PBEsol gives orthorhombic La-Co-Pd compound LaCo₃Pd₂ (space group Cmmm) (-1% [010] uniaxial strain) a V/N of 15.6 Å3/atom.